HSE06 hybrid DFT run on NbAgCo₄ (F4̄3m) finished: N(E) within ~0.4 eV of E_F = 0.629 states/eV per atom, near-E_F spin polarization = -37.25 %, maximum site-projected spin moment = 1.979 Bohr magnetons
DFT (PBEsol) run on Cd2ScGe (P4/mmm) finished: lowest zone-centre optic mode frequency (negative when imaginary) = 78.53 1/cm
PET-OMAD-S (machine-learned potential) run on Ca₂ScSe₃ (Immm) finished: bulk modulus = 59 GPa
DFT (PBEsol) run on Ti₂Mo (Fmmm), in the V₂Mo lattice finished: N(E) within ~0.2 eV of E_F = 1.409 states/eV per atom, average Fermi velocity = 3.175 10⁵ m/s, intraband plasma frequency ω_p (isotropic average) = 6.376 eV, product of resistivity and electron mean free path, averaged over directions = 5.267 10⁻¹⁶ Ω m²